| compound | space group | theory | result |
|---|---|---|---|
| SrPt2InSn | #129 | r2SCAN | formation energy -0.84 eV/atom |
| Ni2PaRuO8 | #65 | r2SCAN+U | sizes of spin moments (with spin-orbit coupling, Ni) 1.63 μB; sizes of spin moments (with spin-orbit coupling, Ru) 0.45 μB; net spin moment (with spin-orbit coupling) 2.89 μB per formula unit |
| BaPtAl2 | #63 | r2SCAN | elastic constant (C11) 143 GPa; elastic constant (C12) 31.8 GPa; elastic constant (C13) 47.4 GPa; elastic constant (C22) 80.7 GPa; elastic constant (C23) 41.6 GPa; elastic constant (C33) 111 GPa |
| HfFe4B4 | #137 | r2SCAN | largest spin moment within a sphere 0.83 μB; mean spin splitting in the top 1 eV of filled states 0.034 eV; mean spin splitting in the bottom 1 eV of empty states 0.061 eV; largest spin polarisation of a current 14 %; best other order less best altermagnet 0.0 meV per magnetic atom |